Computed values

Compound	Space group	System	experiment	Method	Result
low-BaSi₂O₅	-	-	-	hybrid DFT (HSE06)	theoretical minimum vertical gap between the valence and conduction bands 6.83 eV
La₂SiO₅	P2₁/c, monoclinic	-	-	hybrid DFT (HSE06)	theoretical minimum vertical gap between the valence and conduction bands 6.30 eV
As2Te3	P21/c	-	band gap = 1.0 eV	hybrid DFT (HSE06)	theoretical minimum vertical gap between the valence and conduction bands 1.29 eV; theoretical band gap including spin-orbit coupling 1.07 eV
ScBaON	P4/nmm, tetragonal	-	-	hybrid DFT (HSE06)	theoretical minimum vertical gap between the valence and conduction bands 2.02 eV; theoretical band gap including spin-orbit coupling 1.77 eV
orthoenstatite MgSiO₃	-	-	band gap = 8.8 eV (enstatite, 300 K, normal-incidence specular reflectance)	hybrid DFT (HSE06)	theoretical minimum vertical gap between the valence and conduction bands 6.77 eV
Sn₄Pt₃PdS₄	P1̄, triclinic	-	-	hybrid DFT (HSE06)	theoretical minimum vertical gap between the valence and conduction bands 1.09 eV; theoretical band gap including spin-orbit coupling 0.94 eV
NaSbN₂	I4̄2d, tetragonal	-	-	r2SCAN+rVV10	theoretical minimum vertical gap between the valence and conduction bands 1.76 eV
CuN₂AsF₆	P2₁2₁2₁, orthorhombic	treated as non-magnetic	-	r2SCAN+rVV10	theoretical minimum vertical gap between the valence and conduction bands 2.86 eV
TiOs₂Si	Fm3̄m, cubic	-	-	hybrid DFT (HSE06)	theoretical minimum vertical gap between the valence and conduction bands 1.20 eV; theoretical band gap including spin-orbit coupling 0.54 eV
Mg2Zn5O7	P21	-	-	hybrid DFT (HSE06)	theoretical minimum vertical gap between the valence and conduction bands 3.26 eV; calculated density 4.86 g/cc; energy relative to competing phases 21 meV/atom
SrMoO3	C2/m	-	-	r2SCAN+U	theoretical minimum vertical gap between the valence and conduction bands 0.89 eV
TaCoGe	F-43m	-	-	hybrid DFT (HSE06)	theoretical minimum vertical gap between the valence and conduction bands 2.28 eV